| compound | symmetry | case | theory | remark | result | measured |
|---|---|---|---|---|---|---|
| corundum (alumina) | - | Ca_Al–Mg_Al pair | r2SCAN | the host may rearrange around Ca_Al–Mg_Al(+2); the host may rearrange around Ca_Al–Mg_Al(+1) | (+/2+) charge transition level above the VBM -0.38 eV | - |
| ReO3-type scandium fluoride | - | O_F defect | HSE06 | - | (+/2+) charge transition level above the VBM 1.06 eV; (+/2+) charge transition level below the CBM 7.74 eV; (0/+) charge transition level above the VBM 2.08 eV; (0/+) charge transition level below the CBM 6.71 eV; (-/0) charge transition level above the VBM 4.33 eV; (-/0) charge transition level below the CBM 4.47 eV | - |
| BaZnF4 (barium zinc fluoride) | Cmc2_1, no. 36 | V_Zn defect | HSE06 | further charges may be stable | (2-/0) charge transition level above the VBM 0.87 eV; (2-/0) charge transition level below the CBM 6.26 eV | - |
| Lu(SeO3)F | P21/m | interstitial O | r2SCAN with HSE06 band edges | - | (2-/-) charge transition level above the VBM 3.23 eV; (2-/-) charge transition level below the CBM 2.19 eV | - |
| monoclinic ZrO2 | P21/c | Al on Zr's site next to Y on Zr's site | r2SCAN | the host may rearrange around Al_Zr–Y_Zr(0) | (2-/0) charge transition level above the VBM 0.72 eV | - |
| monoclinic copper germanium sulfide | Cc, no. 9 | Cu_Ge defect | HSE06 | further charges may be stable | (2-/-) charge transition level above the VBM 0.88 eV; (2-/-) charge transition level below the CBM 0.31 eV | - |
| Cu2InAlSe4 | I-4 | Ni on Cu's site, site 2a at 0 0 0 | DD-RSH-CAM | further charges may be stable | (0/+) charge transition level above the VBM 1.80 eV; (0/+) charge transition level below the CBM 0.23 eV | - |
| Al2TeSe2 | I4_1md, no. 109 | H_i defect | r2SCAN+rVV10 with HSE06 band edges | - | (-/+) charge transition level above the VBM 1.39 eV; (-/+) charge transition level below the CBM 1.90 eV | - |
| Cd4SeS3 | R3m | interstitial S | HSE06 | - | (+/2+) charge transition level above the VBM 0.21 eV; (+/2+) charge transition level below the CBM 1.50 eV; (0/+) charge transition level above the VBM 0.23 eV; (0/+) charge transition level below the CBM 1.48 eV | - |
| Rb2Na3ReO6 | C2/m, no. 12 | N_O defect, 8j site at (0.22, 0.37, 0.7) | DD-RSH-CAM | - | (2+/3+) charge transition level above the VBM 1.15 eV; (2+/3+) charge transition level below the CBM 4.08 eV; (-/0) charge transition level above the VBM 3.81 eV; (-/0) charge transition level below the CBM 1.42 eV | - |
| Ba2SrWO6 | C2/m, no. 12 | W_Sr defect | HSE06 | - | (4+/5+) charge transition level above the VBM 0.21 eV; (4+/5+) charge transition level below the CBM 4.08 eV | - |
| CuMg2GaS4 | I-42m | Mg on Cu's site | HSE06 | further charges may be stable | (-/+) charge transition level above the VBM 2.86 eV; (-/+) charge transition level below the CBM 0.10 eV | - |
| BiInS3 | Pnma | N on S's site, site 4c at 0.31 0.25 0.71 | r2SCAN+rVV10 with HSE06 band edges | - | (-/3+) charge transition level above the VBM 0.99 eV; (-/3+) charge transition level below the CBM 1.19 eV | - |
| tetragonal BaO2 | I4/mmm | F on O's site | r2SCAN with HSE06 band edges | further charges may be stable | (-/0) charge transition level above the VBM 1.43 eV; (-/0) charge transition level below the CBM 2.39 eV | - |
| In4As3P | Pmm2, no. 25 | V_As defect, 1c lattice site at (0.5, 0, 0.25) in reduced coordinates | DD-RSH-CAM | further charges may be stable | (+/3+) charge transition level above the VBM 0.19 eV; (+/3+) charge transition level below the CBM 0.51 eV; (-/+) charge transition level above the VBM 0.69 eV; (-/+) charge transition level below the CBM 0.01 eV | - |
| La2O2(O2) | C2/m, no. 12 | H_i defect | r2SCAN with HSE06 band edges | - | (-/+) charge transition level above the VBM 1.66 eV; (-/+) charge transition level below the CBM 3.62 eV | - |
| CaBr2·6H2O | P321, no. 150 | V_H defect, on the 6g position, fractional coordinates 0.1, 0.42, 0.1 | r2SCAN+rVV10 with HSE06 band edges | - | (0/+) charge transition level above the VBM 0.97 eV; (0/+) charge transition level below the CBM 4.40 eV; (-/0) charge transition level above the VBM 1.08 eV; (-/0) charge transition level below the CBM 4.29 eV | - |
| alpha-strontium cyanamide | Pnma, no. 62 | Li_Sr defect | DD-RSH-CAM | further charges may be stable | (-/0) charge transition level above the VBM 1.70 eV; (-/0) charge transition level below the CBM 4.70 eV | - |
| monoclinic HfO2 | P21/c | Lu on Hf's site next to Sr on Hf's site | HSE06 | the host may rearrange around Lu_Hf–Sr_Hf(-1) | (3-/-) charge transition level above the VBM 1.68 eV; (3-/-) charge transition level below the CBM 4.01 eV | - |
| triclinic ruthenium tetraphosphide | - | Ge_P defect, Wyck. 2i, x/a = 0.21, y/b = 0.7, z/c = 0.88 | r2SCAN with HSE06 band edges | - | (-/0) charge transition level above the VBM 0.18 eV; (-/0) charge transition level below the CBM 1.75 eV | - |
| wurtzite aluminum nitride | - | C_N–Hf_Al pair | HSE06 | - | (+/3+) charge transition level above the VBM 0.03 eV; (+/3+) charge transition level below the CBM 5.57 eV; (0/+) charge transition level above the VBM 1.04 eV; (0/+) charge transition level below the CBM 4.55 eV; (-/0) charge transition level above the VBM 5.59 eV; (-/0) charge transition level below the CBM 0.01 eV | - |
| TlHCO2 (thallium formate) | Pnna, no. 52 | H_i defect | r2SCAN with HSE06 band edges | - | (-/+) charge transition level above the VBM 2.52 eV; (-/+) charge transition level below the CBM 1.89 eV | - |
| Cd4Te3Se | Pmm2, no. 25 | V_Cd defect, Wyck. 1a, frac. coords. 0 0 0 | r2SCAN+rVV10 with HSE06 band edges | further charges may be stable | (0/2+) charge transition level above the VBM 0.12 eV; (0/2+) charge transition level below the CBM 1.27 eV; (2-/-) charge transition level above the VBM 0.66 eV; (2-/-) charge transition level below the CBM 0.74 eV | - |
| Ruddlesden-Popper SrLa2Al2O7 | - | Mg_Al defect | r2SCAN with HSE06 band edges | further charges may be stable | (-/0) charge transition level above the VBM 0.90 eV; (-/0) charge transition level below the CBM 3.48 eV | - |
| AgCu2NbSe4 | P-42m, no. 111 | Sr_Ag defect | r2SCAN+rVV10 with HSE06 band edges | - | (0/+) charge transition level above the VBM 1.60 eV; (0/+) charge transition level below the CBM 0.42 eV | - |
| Ca5ZnO6 | C2/m | O vacancy, site 8j at 0.24 0.34 0.75 | r2SCAN with HSE06 band edges | further charges may be stable | (+/2+) charge transition level above the VBM 2.84 eV; (+/2+) charge transition level below the CBM 2.30 eV; (0/+) charge transition level above the VBM 3.33 eV; (0/+) charge transition level below the CBM 1.82 eV | - |
| Sr2TaN3 | C2/c | interstitial H | r2SCAN with HSE06 band edges | - | (-/+) charge transition level above the VBM 2.25 eV; (-/+) charge transition level below the CBM 1.26 eV | - |
| wurtzite gallium phosphide | P6_3mc, no. 186 | O_P defect | HSE06 | - | (0/+) charge transition level above the VBM 1.25 eV; (0/+) charge transition level below the CBM 0.92 eV; (-/0) charge transition level above the VBM 1.34 eV; (-/0) charge transition level below the CBM 0.83 eV | GaP (F-43m): defect level above the valence band 1.453 eV (for O, donor, first electron, P site, optical threshold from valence band to 1S(A1), optical absorption threshold), defect level below the conduction band 0.896 eV (for O, deep donor) |
| Tb2SiCl2 | P-3m1, no. 164 | Cl_Si defect | HSE06 | further charges may be stable; 4f levels left out | (2+/3+) charge transition level above the VBM 0.11 eV; (2+/3+) charge transition level below the CBM 0.08 eV; (+/2+) charge transition level above the VBM 0.15 eV; (+/2+) charge transition level below the CBM 0.03 eV; (0/+) charge transition level above the VBM 0.19 eV; (0/+) charge transition level below the CBM 0.00 eV | - |
| BiAl2Se4 | P4/nnc, no. 126 | I_Se defect | r2SCAN+rVV10 with HSE06 band edges | - | (0/+) charge transition level above the VBM 2.25 eV; (0/+) charge transition level below the CBM 0.77 eV | - |
| MgSe2O5 (magnesium diselenite) | Pbcn, no. 60 | O_i defect | r2SCAN with HSE06 band edges | further charges may be stable | (2-/-) charge transition level above the VBM 2.44 eV; (2-/-) charge transition level below the CBM 1.96 eV | - |
| tetragonal rutile tin dioxide | - | F_O–N_O pair | HSE06 | F_O–N_O(+5) may not be converged; the host may rearrange around F_O–N_O(+5) | (+/5+) charge transition level above the VBM 0.49 eV; (+/5+) charge transition level below the CBM 2.35 eV | - |